Simulation summary

formula & space group & system & functional & remark & result & measured \\
\hline
FeIr6Pt & P4/mmm, tetragonal & neutral Ir vacancy defect (next to 8 Ir and 4 Pt), periodic cell with 32 atoms & HSE06 & - & density of states N(E) averaged over approximately EF ± 0.4 eV 0.686 states/eV per atom; spin polarization near the Fermi level 0.44 %; total spin moment ms of the cell 13.94 μB; maximum site-projected spin moment 3.645 μB & - \\
Fe3Sn(111) surface & Pm-3m, cubic & d_slab = 4.3 Å & TM & - & magnetic moment per atom 1.87 μ_B/atom & - \\
Ba2GeBi2(010) surface & C2/m, monoclinic & d_slab = 6.9 Å & sX-LDA & - & theoretical lowest direct band-gap energy E_dir 0.323 eV & - \\
TaIr5(100) surface & Cmmm, orthorhombic & d_slab = 3.9 Å & HSE12s & - & WF 5.11 eV & - \\
MgCd3SeTe3 & Pm & - & PBEsol & doubtful & one-third of the trace of the high-frequency dielectric tensor 8.091; directionally averaged long-wavelength refractive index 2.845 & - \\
rock-salt YN & - & Cd atom occupying an Y lattice site, 1 in every 16 substituted & HSE06 & - & theoretical largest gap near EF 1.119 eV; theoretical occupied-unoccupied gap 0.000 eV; total spin moment ms of the cell 1 μB; maximum site-projected spin moment 0.115 μB & undoped YN (Fm-3m): band gap 1.5 eV \\
Hf3MnN & Cmcm, orthorhombic & neutral N vacancy defect, periodic cell with 30 atoms & optPBE-vdW & - & density of states N(E) averaged over approximately EF ± 0.4 eV 0.841 states/eV per atom & - \\
NiCu8 & I4/mmm, tetragonal & Li atom occupying a Cu lattice site (next to 10 Cu and 2 Ni), 1 in every 24 substituted & MACE-MPA-0 (machine-learned potential) & - & substitutional energy -0.16 eV & - \\
monoclinic WO3 & P2_1/c, monoclinic & Al atom occupying a W lattice site (site 2 of 2), 1 in every 8 substituted & r2SCAN & doubtful & theoretical largest gap near EF 1.130 eV & undoped WO3 (P21/c): band gap 2.6 eV \\
BaCdBiF(100) surface & P4/nmm, tetragonal & d_slab = 9.3 Å & r2SCAN & - & CBM depth below vacuum 2.20 eV & - \\
ZrTi2SnS8 & P2/m & - & r²SCAN+D3(BJ)-ATM & - & theoretical largest gap near EF 0.281 eV; theoretical occupied-unoccupied gap 0.281 eV & - \\
Sr2LaAg6(10-10) surface & P6/mmm, hexagonal & d_slab = 14.2 Å & HISS & - & density of states N(E) averaged over approximately EF ± 0.2 eV 0.431 states/eV per atom & - \\